First-principles data

HfPd6Ga in P4/mmm was studied in r2SCAN, where its formation energy from the elements equals -0.7 eV atom⁻¹.
rhombohedral Ni3S8 in R-3 was studied in r2SCAN, where its magnetization equals 0.070 T and its spin polarization at EF equals 27 %.
cubic LaAu3 in Fm-3m was studied in r2SCAN, where its formation energy from the elements equals -0.7 eV atom⁻¹.
MnAs3 in Pnma was studied in r2SCAN, where its mean local plus induced spin moment per Mn atom equals 3.57 μB.
monoclinic Li15(NH)7(NH2) in Pc was studied in r2SCAN, where its mean Bader atomic volume of lithium equals 3.2 Å^3, its mean Bader atomic volume of nitrogen equals 20.9 Å^3 and its mean Bader atomic volume of hydrogen equals 4.3 Å^3.
Within r2SCAN, Y4Au3Al in Pmm2 is found to have a mean Bader atomic volume of yttrium of 16.8 Å^3, a mean Bader atomic volume of gold of 32.7 Å^3 and a mean Bader atomic volume of aluminum of 27.6 Å^3.
InPaGe2O8 in I-4m2 was studied in r2SCAN, where its V/N equals 13 Å3/atom.
Within r2SCAN, K2EuTa5O15 in Pbam is found to have a per-atom electron population of the occupied Ta(5d) states of 2.3, a mean energy of the filled tantalum 5d states measured from the valence band edge of -4.01 eV, a per-atom electron population of the occupied O(2p) states of 4.9 and a mean energy of the filled oxygen 2p states measured from the valence band edge of -2.53 eV.